According to DFT-PBEsol, neutral Ge_Si (next to 5 Si and 5 W) in W3Ge2Si4 in Fmm2 (27-atom supercell, referenced to the pure elements) (remark: doubtful: it includes the strain energy of another functional's geometry) has an energy of formation of 0.6 eV.
At the DFT-PBEsol level, neutral V_Ir in TiIrSi2 in P2_1/m (periodic cell with 32 atoms) shows an average outward displacement of the defect's nearest neighbors of -0.091 Å and a max. displacement of host atoms of 0.273 Å.